## ordered CsCaP0.5As0.5 (P4mm, #99)
DFT-LDA results
effective mass of electrons: 0.22 m₀

## In3Ni5 (Cmmm, #65)
N12 results
electronic DOS in a window of about ±0.2 eV centered on the Fermi energy: 0.573 states/eV per atom

## Al2HfTi2Zn2 (C2/m, #12)
rev-vdW-DF2 results
calculated band gap: 0.00 eV

## Sc2Hg3Sb4 (P-43m), +1.2% uniaxial strain along [110]
r2SCAN meta-GGA results
harmonic mean of the directional hole effective masses: 0.137 m₀
ΔE vs. the undeformed cell: 0.525 meV atom⁻¹
tension-positive uniaxial stress: 0.457 GPa

## Bi2S3 (Pccn, #56), +1.6% biaxial strain in the (001) plane
HSE06 hybrid DFT results
calculated minimum direct energy gap: 2.526 eV
measured: Bi2S3 (Pnma): smallest direct gap 1.7 eV (electrodeposited film)

## Ac2Cl2SeTe (P-3m1, #164)
SevenNet-l3i5 (machine-learned potential) results
lowest q = 0 optical phonon frequency ν_opt (minus sign if imaginary): 21.92 1/cm

## In6SiSr2 (P-3m1, #164)
DFT-LDA results
formation energy: -0.34 eV per atom

## B2FePd (Imma, #74), spins ferromagnetic
DFT-LDA results
remark: doubtful: it includes the strain energy of another functional's geometry
formation energy: -0.19 eV per atom